| formula | symmetry | case | method | remark | result |
|---|---|---|---|---|---|
| AgCo2Hf | P4/mmm | - | BEEF-vdW | without LO-TO splitting | highest phonon wavenumber at q = 0 (without LO–TO splitting) 234 1/cm |
| AsSeBr | P63mc | - | HSE06+D3(BJ) | - | calculated E_g^dir 1.653 eV |
| BeHgS2 | P-4m2 | - | RPA@r2SCAN | doubtful: the cell and its end members may not have kept one structure | energy relative to the composition-weighted average of BeS and HgS in their F-43m forms 87.45 meV atom⁻¹ |
| ordered CaMnRhAs0.5P1.5 | C2 | - | optB86b-vdW | doubtful: it includes the strain energy of another functional's geometry | energy relative to the composition-weighted average of CaMnRhP2 and CaMnRhAs2 in their I-4m2 forms 3.134 meV atom⁻¹ |
| AlCo4Ta | F-43m | - | HSE06 | - | average volume per atom 12 Å³/atom |
| ordered Mg0.4Cd0.4Hg0.2Se0.2Te0.8 | Cm | (010)-plane biaxial strain: -3%, cell clamped out of plane | HSE06 | - | calculated E_g^dir 1.701 eV; strain-induced change in total energy 18.27 meV atom⁻¹; ⟨σ_∥⟩ (tension positive) -3.097 GPa |
| CuNbO3 | R-3 | - | PBEsol | doubtful: the cell is unstable against strain in DFT | elastic stiffness c11 237.5 GPa; elastic stiffness c12 151.2 GPa; elastic stiffness c13 76.88 GPa; elastic stiffness c33 142.7 GPa; elastic stiffness c44 -7.20 GPa |
| elpasolite AlH6K2Li | - | (001)-plane biaxial strain: +1.6%, cell clamped out of plane | PBEsol | - | minimum optical phonon frequency ω_min at the Γ point (imaginary modes negative) 144.0 1/cm; average ε_∞ 3.640; directionally averaged long-wavelength refractive index 1.908; birefringence n_∥ − n_⊥ relative to the optic axis -0.010 |
| IrRh2Al4 | Cmmm | - | rSCAN | - | calculated energy gap 0.0 eV |
| ordered Cs0.5Rb0.5CdP | P4mm | - | PBEsol | doubtful | low-frequency dielectric constant 17 |
| AlBP2 | R3m | -1% uniaxial strain along [0001] | r2SCANh | - | calculated energy gap 1.4 eV |
| Cs3O2S2Ta | Imm2 | under 0.5 GPa | PBEsol | without LO-TO splitting | highest phonon wavenumber at q = 0 (without LO–TO splitting) 833 1/cm |
| wurtzite-derived Mg2N3P | - | - | PBEsol | - | minimum optical phonon frequency ω_min at the Γ point (imaginary modes negative) 229.9 1/cm; average ε_∞ 4.297; directionally averaged long-wavelength refractive index 2.073 |
| MnNi7 | Fm-3m | (001) biaxial strain, ε = -1.5% | PBEsol | - | minimum optical phonon frequency ω_min at the Γ point (imaginary modes negative) 139.5 1/cm |
| Mo2Nb5V | C2 | -1.5% axial strain in the [100] direction | r²SCAN | - | calculated energy gap 0.0 eV |
| Ir5Pt3 | P4/mmm | at 7.5 GPa | optB88-vdW | - | density of states within about 0.2 eV of the Fermi energy 1.316 states/eV per atom |